Calculated properties

r2SCAN+rVV10 predicts that wurtzite AlN with Er on 25% of the cation sites (stress-free, one quasi-random Al36Er12N48 cell, single domain) (remark: not checked against measurements) has an elastic constant C11 of 295 GPa, an elastic constant C12 of 137 GPa, an elastic constant C13 of 122 GPa, an elastic constant C33 of 265 GPa and an elastic constant C44 of 90 GPa.